| Formula | Space group | System | Method | Remark | Result |
|---|---|---|---|---|---|
| InGaZnO4 (amorphous) | - | In atom (neighbours O at 2.06, 2.09, 2.11 and 2.17 Å; nearest metal Zn at 2.98 Å; 2.07 Å from the defect) at an O vacancy (charge +1; the missing O was bonded to 3 In and 1 Ga; nearest metals In at 2.1 Å, In at 2.2 Å, In at 2.3 Å, Ga at 2.3 Å and Ga at 3.3 Å) | r2SCAN meta-GGA | a learned potential made the glass; it may ionize in a larger cell; this form is never the stable one in HSE06 | net s spin on the atom (in its PAW sphere) 0.029 electrons; net p spin on the atom (in its PAW sphere) 0.024 electrons; net d spin on the atom (in its PAW sphere) 0.009 electrons |
| Cl-passivated 2×1 Ge(100) surface with each dimer atom capped by a single Cl | - | recoil ejection of Cl from the surface, T = 0 K, cell area A = 1.28 nm², E_recoil = 4.043 eV, outward and ⊥ surface, outermost Cl bound to 1 surface Ge, single trajectory | r²SCAN molecular dynamics | - | gain in potential energy (at 13.19 fs) 1.03 eV; gain in potential energy (at 25.24 fs) 1.93 eV; gain in potential energy (at 43.66 fs) 2.72 eV; gain in potential energy (at 68.14 fs) 3.19 eV; gain in potential energy (at 99.4 fs) 3.44 eV |
| interstitial hydrogen in amorphous indium gallium zinc oxide (In:Ga:Zn = 1:3:2) | - | sample #5, 168 atoms | DD-PBE0 + transition-state theory with r²SCAN prefactors | a learned potential made the glass; the activation energy is too high, to judge by measurements; the highest saddle's energy is only estimated | log10 of the defect's diffusivity in cm²/s (charge +1, at 100 °C) -20.9; log10 of the defect's diffusivity in cm²/s (charge +1, at 200 °C) -16.7; log10 of the defect's diffusivity in cm²/s (charge +1, at 300 °C) -14.0; log10 of the defect's diffusivity in cm²/s (charge +1, at 400 °C) -12.1 |
| α-cristobalite SiO2(101) with 4.9 Q³ silanols/nm² | - | Ta atom (in Cl3HOTa; bonded to O and 3 Cl, and to 2 O of the surface) of the adsorbed product of the step O-TaCl4* + H2O → O-TaCl3(OH)* + HCl (earlier: TaCl5 binds at O-H and loses Cl as HCl), surface concentration Γ = 0.61 nm⁻² | HSE06 ΔSCF on r²SCAN+rVV10 geometries | not checked against measurements; the product may have lower forms; less sure for a transition metal in a compound | core-level Ta 4f7/2 binding-energy shift (relative to Ta bonded to 5 Cl in gaseous TaCl5) -0.54 eV |
| elementary step CHNHC* + * → CHNC* + H* on Ir(111) | - | - | rev-vdW-DF2 | - | N-H distance in the transition state (breaking bond) 1.51 Å; magnitude of the transition state's imaginary frequency (rigid slab) 1034 cm-1; net Bader charge on the adsorbate in the transition state -0.48 e; zero-point correction to the forward barrier -0.20 eV |
| Si (001) (2×1 phase, H-capped elsewhere) | - | band of the Si-Cl stretch of Cl bonded to Si (2 modes per cell) at the reacting site after the step SiH2Cl2(g) → SiH2Cl* + Cl* (at the two atoms of one dimer (bare Si and bare Ge)), simulation cell of 2.4 nm² | rev-vdW-DF2 | the product may have lower forms | mean length of the stretching bonds 2.083 Å |
| β-Si3N4 | - | (H_i + Ti_Si) complex, charge 0, spin 1/2, about Cs symmetry, nucleus: Ti with 5 N at 1.91 to 2.54 Å and 1 H at 2.32 Å, part of the defect and with the most spin | r²SCAN on HSE06 geometries | not checked against measurements | quadrupole coupling eQVzz/h of ⁴⁷Ti 53.3 MHz |
| dissociative electron attachment to gas-phase CH2FCF3 yielding CF3CHF⁻ + H | - | parent molecule: 1,1,1,2-tetrafluoroethane | r²SCAN-D4//ωB97X-D3(BJ) | not checked against measurements | thermochemical threshold energy at 0 K 2.79 eV |
| gaseous SiHCl2Br | - | name: bromodichlorosilane | binary-encounter-Bethe (BEB) theory on Hartree-Fock orbitals with an ωB97M-V threshold | not checked against measurements | total electron-impact ionization cross section at 12 eV 0.108 Å²; total electron-impact ionization cross section at 15 eV 1.42 Å²; total electron-impact ionization cross section at 20 eV 4.62 Å²; total electron-impact ionization cross section at 30 eV 8.89 Å²; total electron-impact ionization cross section at 50 eV 12.1 Å²; total electron-impact ionization cross section at 70 eV 12.6 Å² |
| reaction SiH4* + F* → SiH3* + HF* on Si-terminated TaSi2(10-12) | - | - | harmonic transition-state theory on optB88-vdW//rev-vdW-DF2 | the same calculation in rev-vdW-DF2 missed its lab check on barriers; the surface itself rearranges; the barrier may be far too high, as the path may not begin at the reactant's lowest pose | log10 of the forward rate constant in s⁻¹ (200 °C, per site at unit coverages) -3.4; log10 of the forward rate constant in s⁻¹ (300 °C, per site at unit coverages) -0.5; log10 of the forward rate constant in s⁻¹ (400 °C, per site at unit coverages) 1.5; log10 of the backward rate constant in s⁻¹ (300 °C, per site at unit coverages) 5.6 |
| the gas-phase ion-pair formation e⁻ + CHF2OCH3 → CH3OCHF⁺ + F⁻ + e⁻ | - | parent molecule: difluoromethyl methyl ether | PBE0-D3(BJ)//ωB97X-D3(BJ) | not checked against measurements | thermochemical threshold energy at 0 K 8.87 eV |
| the reaction Ru(EtCp)(dmpd)* + H* → Ru(EtCp)* + Hdmpd* on Ru(0001) precovered with 5.0 H per nm² | - | 1.59 nm² cell, Hdmpd: 2,4-dimethyl-1,3-pentadiene, dmpd: 2,4-dimethylpentadienyl | rev-vdW-DF2 | the barrier may be too high, as the path starts above the reactants' lowest state; the search may have missed a lower arrangement of the layer; the barrier may be too low, as DFT didn't follow the whole path; DFT didn't follow the whole path | Ru-C distance in the transition state (breaking bond) 2.19 Å; C-H distance in the transition state (forming bond) 1.38 Å; magnitude of the transition state's imaginary frequency (rigid slab) 645 cm-1; net Bader charge on the adsorbate in the transition state 0.16 e; zero-point correction to the forward barrier -0.01 eV |
| GaN | P63mc, no. 186 | IDB* inversion domain boundary on (10-10), 3% tensile strain normal to the plane, including the work done against the constant normal stress, periodic repeat of 32 Å | HSE06 on r²SCAN geometries | not checked against measurements | calculated band gap without the fault 2.940 eV |
| LaAu2Si2 | I4/mmm, no. 139 | cell and coordinates from the r²SCAN meta-GGA | HSE06 + Boltzmann transport with a constant mean free path | not checked against measurements | transverse orbital magnetoresistance Δρ/ρ (averaged over three axes, with field times mean free path at 100 T nm) 0.52 %; transverse orbital magnetoresistance Δρ/ρ (averaged over three axes, with field times mean free path at 1000 T nm) 23 %; longitudinal orbital magnetoresistance Δρ/ρ (averaged over three axes, with field times mean free path at 100 T nm) 0.44 %; longitudinal orbital magnetoresistance Δρ/ρ (averaged over three axes, with field times mean free path at 1000 T nm) 21 % |
| amorphous Al2O3 with 7.2 OH per nm² | - | surface O atom (bonded to H and 2 Al; donating an H bond to O; 2.5 Å below the adsorbate-free surface's top heavy atom) beside intact adsorbed BF3, coverage 0.90 per nm² | r²SCAN on r²SCAN+rVV10 geometries | one small patch, and a learned potential made the glass; the surface is metastable, as it has a lower form; a bond of the surface opens | Bader charge of O (ground state) -1.57 e; Bader charge of O (with the core hole, counting its charge) -0.92 e |
| amorphous In-Ga-Zn oxide (In:Ga:Zn = 1:2:1) | - | Zn atom (neighbours O at 1.95, 2.03 and 2.04 Å; H at 1.73 Å; nearest metal Zn at 2.81 Å; 1.73 Å from the defect) at an O vacancy holding one H (charge 0; as H on metal; the missing O was bonded to 1 In and 2 Zn; nearest metals Zn at 1.8 Å, Zn at 1.8 Å, In at 2.6 Å, Ga at 3.3 Å and Ga at 3.7 Å) | r2SCAN meta-GGA | not checked against measurements; a learned potential made the glass; the isotropic part lacks core polarization; this form is never the stable one in HSE06 | isotropic ⁶⁷Zn hyperfine coupling -10.3 MHz; principal ⁶⁷Zn hyperfine value (smallest in size) -8.4 MHz; principal ⁶⁷Zn hyperfine value (middle in size) -10.7 MHz; principal ⁶⁷Zn hyperfine value (largest in size) -11.9 MHz |